Within r2SCAN on r2SCAN+rVV10 geometries, a C atom (in C9H17HfN2; bonded to 3 H and N; C-N 1.41 Å) of reacted HfCp(NMe2)3 (split into C9H17HfN2 (on O) and C2H6N (on Sn)) on bare rutile SnO2(110) (coverage 0.78 per nm²) (remark: other products may be lower) is found to have a Bader charge on C in the ground state of 0.43 e, a Bader charge on core-ionised C, counting the hole's positive charge of -0.68 e and an increase in the adsorbate's Bader electron population with the core hole (an overestimate of the charge transfer) of 0.21.